DFT results

Q: What does r2SCAN give for osmium-189 Mössbauer spectra of Ce2UOs3 (space group R-3m)?
A: The nuclear quadrupole coupling constant of osmium is 27.76 mm/s, the electric field gradient V_zz at Os is 39.0 ×10²¹ V/m² and the electric field gradient asymmetry η at the osmium nucleus is 0.02.

Task: estimate the r2SCAN with HSE06 band edges result for a La antisite on the Nb site (La_Nb) in Ca2LaNbO6 (space group Pc) (in the growth that favours it most).
Answer: energy of defect formation with the Fermi level at the gap centre 2.60 eV

Q: What does r2SCAN+rVV10 with HSE06 band edges give for K in an interstitial position (K_i) in tungstenite (tungsten disulfide) (space group P6_3/mmc) (in the growth that favours it most)?
A: The charge-state +1 formation energy (E_F at the VB maximum) is 1.72 eV and the charge-state 0 formation energy (E_F at the VB maximum) is 3.22 eV.

Q: What does r2SCAN with HSE06 band edges give for YAg on a CdZnTe2(001) substrate (remark: this method failed its lab check)?
A: The Schottky barrier height for electrons is 0.46 eV.

Q: What does r2SCAN+SOC give for WFe14Al (space group P4/mmm)?
A: The orbital moment of W for c-axis magnetisation is 0.031 μ_B and the m_L(W) with spins along the a direction is 0.041 μ_B.

Task: estimate the r2SCAN result for YIG garnet.
Answer: magnon bandwidth 125 meV

Task: estimate the r2SCAN result for SrHgF6 (space group R-3m).
Answer: absolute value of eQV_zz/h at the mercury nucleus 101 MHz and highest-frequency Hg NQR line 50.4 MHz

Task: estimate the r2SCAN result for amorphous AlN on Ge7Sn (remark: a learned potential made the glass; this method failed its lab check).
Answer: density of the dielectric 2.978 g/cm3 and ε_∞ of the gate dielectric 4.407

Q: What does r2SCAN shifted to the HSE06 gap give for Li4GaIrO6 (space group C2)?
A: The real part of the complex refractive index at 589 nm is 1.07.

Q: What does r2SCAN give for the 193Ir Mössbauer spectrum of LaIr3B2 (space group P6/mmm)?
A: The iridium quadrupole splitting Δ is 1.60 mm/s, the electric field gradient V_zz at Ir is 9.44 ×10²¹ V/m² and the electric field gradient asymmetry η at the iridium nucleus is 0.78.

Q: What does r2SCAN give for Pd5Cu2Au (space group Immm)?
A: The absolute value of eQV_zz/h at the gold nucleus is 105 MHz and the highest-frequency Au NQR line is 57.2 MHz.

Q: What does r2SCAN with hybrid band edges give for the GaSb–amorphous Zr0.1Ti0.9O2 interface (remark: a learned potential made the glass; this method failed its lab check)?
A: The electron barrier height is 0.649 eV.